Calculated properties

1. NbWMo (space group I4mm), (100) surface, 11.1 Å film: DFT-r2SCAN nearest-neighbor distance averaged over all atoms 2.671 Å, distance between the top and bottom atomic planes of the slab 9.755 Å, shortest nearest-neighbor distance 2.513 Å
2. InNb5 (space group #123): HISS calculated band gap Eg 0.00 eV
3. TiTl2LiCl6 (space group #148), (10-10) surface plane, thickness t = 4.0 Å: DFT-PBEsol surface energy 0.14 J m⁻²
4. V3Se4 (space group C2/m), (010) surface, 5.0 Å film: DFT-PBEsol (remark: not the ground state) DOS within ~0.2 eV of EF 0.629 states/eV per atom, DOS spin polarization near EF 23.45 %, maximum atom-resolved spin moment 1.697 Bohr magnetons